An O atom (neighbours Ga at 1.87 Å (which has 4 O), Ga at 1.88 Å (5 O), Ga at 1.92 Å (3 O); 2.99 Å from the defect) at an O vacancy (charge +1; the missing O was bonded to 3 Ga; nearest metals Ga at 1.7 Å, Ga at 2.0 Å, Ga at 2.3 Å, Ga at 3.1 Å and Ga at 3.2 Å) in am-Ga2O3 was studied in HSE06 on r2SCAN geometries (remark: a learned potential made the glass; this form is never the stable one in HSE06), where its integrated s spin density within the atom's PAW sphere equals 0.007 electrons and its p-orbital spin population in the atom's PAW sphere equals 0.057 electrons.

Within r2SCAN-D4//PBE0-D3(BJ), the gas-phase reaction ZrCl4(AsH3) → ZrCl4 + AsH3 (remark: not checked against measurements) is found to have a bond dissociation energy at 298 K (as an enthalpy) of 25.5 kJ/mol.

Within DFT-r2SCAN, an O atom (bonded to 2 In and 1 Ga; 3.94 Å from the defect) at an O vacancy (charge 0; the missing O was bonded to 3 In; nearest metals In at 1.9 Å, In at 2.0 Å, In at 3.0 Å, Zn at 3.3 Å and In at 3.6 Å) in amorphous InGaZnO4 of low density (4.75 g/cm³) (remark: such values missed their lab check; a learned potential made the glass) is found to have a ¹⁷O QCC (C_Q) of 4.33 MHz and an electric-field-gradient (EFG) asymmetry η of 0.32.

the gas-phase dissociative ionization e⁻ + GaMe2Br → GaMe2⁺ + Br + 2 e⁻ was studied in B2GP-PLYP-D3(BJ)//ωB97X-D3(BJ) (remark: not checked against measurements), where its E_th (thermochemical, 0 K) equals 10.01 eV.

Within RPBE ΔSCF on r2SCAN+rVV10 geometries, a C atom (in C5MoO5; bonded to O and Mo; one of 3 alike) of the adsorbed product of the step Mo(CO)6 → Mo(CO)5* + CO* on clean W(110) (surface coverage 0.88 nm⁻²) (remark: not checked against measurements; the product may have lower forms) is found to have a chemical shift ΔE_b of the C 1s photoelectron line after adding the work function of the surface without adsorbates, taking C attached to O and Mo in gas-phase Mo hexacarbonyl as zero of -2.68 eV.

An Al atom (bonded to 3 C, and to O of the surface) of intact adsorbed AlEt3 on amorphous SiO2 surface with OH at an areal density of 4.1 nm⁻² (surface coverage 0.69 nm⁻²) was studied in PBEsol ΔSCF on r2SCAN+rVV10 geometries (remark: its lab check passed, but had no case like this; one small patch, and a learned potential made the glass; the surface is metastable, as it has a lower form; its calibration, in a metal, may not carry over; at best metastable, as a reacted form is lower), where its Al 2p3/2 BE (vs. E_vac of the adsorbate-free surface, one-point calibration to experiment) equals 77.59 eV.

HCl adsorbed on the Cu(111) surface was studied in r2SCAN+rVV10//rev-vdW-DF2 (remark: the same calculation in rev-vdW-DF2 missed its lab check), where its ΔE_ads (negative for stable adsorption) equals -0.25 eV.

SrGa2 (space group P6/mmm) (after r2SCAN structural relaxation) was studied in LAK + Boltzmann transport with a constant relaxation time (remark: the same calculation in r2SCAN missed its lab check on Hall coefficients for a constant mean free path; the mean Hall coefficient's sign depends on the scattering that is assumed; so anisotropic that a polycrystal's value can lie far from the mean), where its ordinary Hall coefficient R_0 at 295 K in a weak field parallel to a (negative for electron-like carriers) equals -4.62 ×10⁻¹⁰ m³/C, its weak-field ordinary Hall constant at 295 K for a c-axis field (positive if hole-like) equals 16.9 ×10⁻¹⁰ m³/C and its low-field ordinary Hall constant at 295 K, averaged over field directions (positive if hole-like) equals 2.56 ×10⁻¹⁰ m³/C.

Within r2SCAN+rVV10, polar orthorhombic (Pca21) ZrO2 with Sn on 3.12% of the cation sites and uncompensated vacancies on 3.12% of the O sites (stress-free, one quasi-random Zr31SnO62 cell) (remark: not checked against measurements) is found to have a mean static dielectric constant at fixed strain of 27.1, an orientationally averaged ε_∞ of 5.45, a static dielectric constant for E ∥ a (long axis), clamped cell of 23.7, a κ along b (static, fixed strain) of 28.4 and a static relative permittivity ε_r along the polar c-axis at constant strain of 29.2.

CH3CH2OH* → CH2CH2OH* + H* on Ru(0001) was studied in harmonic transition-state theory on r2SCAN+rVV10//rev-vdW-DF2 (remark: the same calculation in rev-vdW-DF2 missed its lab check on barriers), where its log10 k_fwd (s⁻¹) at 200 °C equals 7.4, its log10 k_fwd (s⁻¹) at 300 °C equals 8.2, its log10 k_fwd (s⁻¹) at 400 °C equals 8.7, its log10 k_b (s⁻¹ per site, unit coverages) at 300 °C equals 5.0 and its log10 of the reaction probability per incident gas molecule at 300 °C equals -0.1.

the reaction CH3C* + O* → CH2C* + OH* on Ir(211) was studied in rev-vdW-DF2 (remark: not checked against measurements), where its reaction energy for separately adsorbed reactants and products equals 0.13 eV.

Within DFT-r2SCAN, an O atom (bonded to 1 Ga and 3 Zn; 3.64 Å from the defect) at an O vacancy (charge 0; the missing O was bonded to 2 In and 1 Ga; nearest metals Ga at 1.5 Å, In at 1.8 Å, In at 2.5 Å, Ga at 3.4 Å and Zn at 3.5 Å) in a-In–Ga–Zn–O with cation ratio In:Ga:Zn = 3:1:2 (remark: not checked against measurements; a learned potential made the glass; with the core hole its sign may differ) is found to have an initial-state O 1s core-level binding energy shift relative to the O average in the defect-free film of 0.40 eV and a change in the atom's initial-state O 1s binding energy on introducing the defect of -0.13 eV.

gaseous InMe2(CF3) (name: dimethyl(trifluoromethyl)indium) was studied in ωB97M-V without VV10//ωB97X-D3(BJ), where its μ equals 3.74 D.

1L-WSe2 on polar 1L-In2S3 (α-In2Se3 type) (commensurate 2×2/√3×√3 heterobilayer, twist angle 30°, strain applied to the polar layer, whose dipole points at WSe2 on its 4-fold coordinated face) was studied in optB86b-vdW (remark: not checked against measurements), where its computed VBM–CBM gap equals 1.04 eV.

Within ωB97X-D3(BJ), gaseous Al(vinyl)Cl⁻ (singlet, anion of: chloro(vinyl)aluminium) is found to have a r(Al-C) (center to ligand) of 2.038 Å, an aluminum–chlorine distance of 2.297 Å and a C-Al-Cl bond angle of 96 deg.

Within a collision-limit estimate on r2SCAN-D4//PBE0-D3(BJ), the gas-phase reaction SeH(NMe2) → SeH + NMe2 (remark: not checked against measurements) is found to have a log10 of an upper bound on the high-pressure rate constant in s⁻¹ at 200 °C of -1.7, a log10 of an upper bound on the high-pressure rate constant in s⁻¹ at 300 °C of 1.7 and a log10 of an upper bound on the high-pressure rate constant in s⁻¹ at 400 °C of 4.2.

the aluminum vacancy on the (100)-oriented surface of C2/m-structured CuAl terminated by both Al and Cu atoms (ideal bulk cut, most stable termination, unit cell with β = 125°) was studied in DFT-PBEsol (remark: the same calculation in r2SCAN missed its lab check on pure metals' adatoms; its lowest form is Al vacancy plus Cu vacancy plus Cu adatom; this ideal face wouldn't be stable in equilibrium), where its E_m across [0-10] (from the lowest metastable state on the path) equals 1.51 eV and its saddle-point energy E_sp for jumps transverse to [0-10], measured from the unreconstructed defect equals 1.50 eV.

Within r2SCAN+rVV10, an α-In2Se3-type monolayer of Ga2Se3 (at +1% biaxial strain, relaxed from a polar start, fourfold metal below and sixfold above) (remark: not checked against measurements) is found to have a min. Ga-Se bond length (Ga CN 4) of 2.32 Å, a longest Ga-Se distance for 4-coordinate Ga of 2.47 Å, a min. Ga-Se bond length (Ga CN 6) of 2.52 Å and a longest Ga-Se distance for 6-coordinate Ga of 2.72 Å.

Within r2SCAN+rVV10, the reaction Si(nPr)(OMe)3 → Si(nPr)(OMe)2* + OMe* (Si(nPr)(OMe)3 = trimethoxy(propyl)silane) on clean Mo(110) (1.12 nm² supercell) (remark: not checked against measurements) is found to have a ΔE_r for forming the adsorbed products from the non-interacting reactants, with the surface annealed of -3.01 eV.

Within DD-r2SCAN, Pt(Ga) in GaN (M_tot = 1 μ_B at q = +2, M_tot = 2 μ_B at q = +1) is found to have a ΔQ (+2/+1) of 2.07 amu^½ Å and a largest atom displacement on changing charge state, +2/+1 of 0.13 Å.

an O vacancy close to the interface between Al2O3 and 4H-SiC(0001) (5.3 Å deep in a-Al2O3 on C-face 4H-SiC (000-1), interface 2, 3 Al neighbours) was studied in DFT-HSE06 (remark: one site in one model; not converged with the cell's size; a lower structure may be missing; this method missed its lab check; includes rebonding), where its ΔQ (+2/0) equals 10.4 amu^½ Å.

As(i) in rutile MgF2 was studied in DD-RSH-CAM (remark: a lower state may be missing; the carriers may be the host's own; a charge may not be stable; this method missed its lab check), where its maximum stable charge state equals 5 e.

Within ωB97M-V//ωB97X-D3(BJ), gas-phase fragmentation of the HO2⁻ anion to H⁻ and neutral O2 (parent molecule: hydroperoxyl radical) (remark: not checked against measurements) is found to have a ΔE_diss(0 K) of 2.20 eV.

Within HSE06 on r2SCAN geometries, a Zn atom (bonded to 4 O; 3.94 Å from the defect) at interstitial H (charge +1; as a hydroxyl; nearest metals Ga at 2.4 Å, Ga at 2.4 Å, Ga at 2.9 Å, Ga at 3.1 Å and Ga at 3.7 Å) in amorphous gallium zinc oxide with an atomic Ga:Zn ratio of 1:1 (remark: such values missed their lab check; a learned potential made the glass) is found to have a ⁶⁷Zn NMR quadrupolar coupling parameter C_Q of 28.1 MHz.

gaseous SiF3I (name: trifluoroiodosilane) was studied in ωB97X-D3(BJ), where its stockholder (Hirshfeld) charge on Si equals 0.53 e, its Hirshfeld charge on each F atom equals -0.18 e and its stockholder (Hirshfeld) charge on I equals 0.00 e.

Within transition-state theory on rev-vdW-DF2//r2SCAN+rVV10, the reaction O-H* + AlMe2(OiPr) → O-AlMe(OiPr)* + CH4 (AlMe2(OiPr) = isopropoxodimethylaluminium) on TiN(111) capped by 1 ML O in the next-layer N positions, with one in three O bearing H (A = 0.93 nm², P = 10 Pa) (remark: this method missed its lab check on sticking probabilities) is found to have a log10 of the net rate per site in s⁻¹ at 150 °C, ignoring competing reactions of 4.4, a log10 of the net rate per site in s⁻¹ at 250 °C, ignoring competing reactions of 4.3, a log10 of the net rate per site in s⁻¹ at 350 °C, ignoring competing reactions of 4.3 and a log10 of the net rate per site in s⁻¹ at 450 °C, ignoring competing reactions of 4.3.

The initial uptake of HfI4 after the inhibitor acetylacetone (enol) (100 Pa; a layer with a one-molecule gap in each cell wherever it stays) on W(110) (bare) against a-Si3N4 terminated by NH2 at 4.3 per nm² and NH at 4.3 per nm² (p_precursor = 10 Pa) was studied in transition-state theory on optB88-vdW//r2SCAN+rVV10 (no better than guessing on published processes) (remark: r2SCAN+rVV10 missed its lab check on sticking probabilities; first steps on ideal surfaces, not a film's selectivity; one patch of a glass that a learned potential made; the limits are for a further step that takes 1 s or no time; the slab has a lower form; this approach missed its lab check on selectivity; uptake on Si3N4 may be too high; uptake on W(110) may be too high), where its lower limit of log10 r_uptake(W(110)) − log10 r_uptake(Si3N4) at 250 °C equals 0.0, its lower limit of log10 r_uptake(W(110)) − log10 r_uptake(Si3N4) at 350 °C equals 8.5, its upper limit of the log10 uptake-rate ratio W(110)/Si3N4 at 250 °C equals 21.2 and its upper limit of the log10 uptake-rate ratio W(110)/Si3N4 at 350 °C equals 18.8.

RhCl(CO)2* → RhCl(CO)* + CO* on Rh(111) precovered with 23.8 B atoms/nm² (surface cell area 1.01 nm²) was studied in harmonic transition-state theory on rev-vdW-DF2 (remark: this method missed its lab check on clean surfaces' barriers; the layer has a lower arrangement that the search missed; the barrier may be too high, as the path starts above the reactants' lowest state; the surface itself rearranges; the layer rearranges into a lower form than its reference; may be too fast, as any rise to the separated fragments isn't counted), where its log10 of the reaction probability per incident gas molecule at 300 °C equals 0.0.

Within RPBE on r2SCAN+rVV10 geometries, Cr on free-standing pristine graphene under +6% biaxial strain (tensile) (remark: not checked against measurements; assumes that the spin changes freely) is found to have an out-of-plane migration barrier through the layer from the landing site of 3.60 eV.

Within r2SCAN-D4/SMD//B3LYP-D4 with no outer waters, the reaction [Sn(H2O)5]²⁺ + CH2N5⁻ ⇌ [Sn(CH3N5)(OH)(H2O)2]⁺ + 2 H2O in aqueous solution (ligand, in any protonation state: 5-aminotetrazolate) (remark: the same calculation in ωB97M-V/SMD missed its lab check; the method's mean absolute error on like measurements is 8.8 log units) is found to have a log₁₀ K_bind (25 °C) of 12.1.

Within r2SCAN on r2SCAN+rVV10 geometries, an unsupported 5-cation-layer (111) slab cleaved from ferroelectric o-Hf0.5Zr0.5O2 (Pca21) (c as the polar axis, Hf and Zr alternating plane by plane, each face of the 45 Å² slab cell carrying 4 × (NH instead of O)) (remark: not checked against measurements; sensitive to the arrangement of H) is found to have a vacuum level on the side the polarization points toward minus that on the opposite side of -1.72 eV.

Ag (space group Fm-3m) was studied in RPBE on rescaled r2SCAN geometries (remark: not checked against measurements), where its bulk Sharvin conductance per unit area in the [1-10] direction at 300 K equals 0.867 ×10¹⁵ S/m².